orthorhombic CsGe2P3Si in Pnma by r2SCAN+rVV10 -> E_f -0.34 eV/atom
orthorhombic NbO4Tl3 in Pmn2_1, nitrogen substituting for oxygen (N_O) by the study of a defect (r2SCAN+rVV10, against HSE06's band edges, with one trapped carrier's self-interaction removed) -> defect formation enthalpy at mid-gap EF under the growth conditions most favourable to the defect 2.76 eV
cubic Mg3Ni2Sn in Fd-3m by r2SCAN+rVV10 -> E_f -0.22 eV/atom
orthorhombic BaO4RbSb in P2_12_12_1 by DFT-r2SCAN -> bulk modulus B 50 GPa
monoclinic O7Si2Tl2 in P2_1/c by DFT-r2SCAN -> atomic volume 12.7 Å³ per atom
Al4AsP3 in P63mc, (10-10) surface by r2SCAN+rVV10 -> E_surf 0.98 J m-2
K8Li4Ba3Ni3As6S6 in Pmma by DFT-HSE06 -> theoretical band gap 1.24 eV
monoclinic LaO14P5 (011) surface in P2_1/c, on: cation by DFT-r2SCAN -> H2O adsorption energy at a metal or metalloid cation site -1.46 eV, NH3 adsorption energy at a metal or metalloid cation site -1.47 eV, cation-site adsorption energy of H2O relative to that of NH3 0.01 eV
zeta-Fe2N-type CW2 by DFT-r2SCAN -> bulk modulus B 353 GPa
monoclinic Ir2SeSnTe2 in P2_1 by r2SCAN+rVV10 -> E_f -0.43 eV/atom
tetragonal Cu2MgSiTe4 in I-42m by derived from a search for surface states (r2SCAN+rVV10) -> surface-to-bulk band gap ratio (semilocal DFT) 97 %
rhombohedral Al7Ni4Se2 in R-3m by DFT-r2SCAN -> density 4.54 g/cc, ΔE vs. competing phases 152 meV atom⁻¹, crystal binding energy relative to isolated atoms 4.34 eV/atom, DOS at EF 0.29 per eV per atom
Ti4WGe5Sb5 in Fmmm by DFT-r2SCAN -> shear modulus 46 GPa, E-modulus 118 GPa
monoclinic AcN2 in C2/c by DFT-r2SCAN -> atomic volume 16.1 Å³ per atom
trigonal B6Hf4In2N2PbTi3 in P3m1 by DFT-r2SCAN -> atomic volume 13.2 Å³ per atom
tetragonal Ga3Mg3NaTe8 in P-4 by DFT-HSE06 -> theoretical direct band gap 2.25 eV, theoretical band gap with SOC 1.97 eV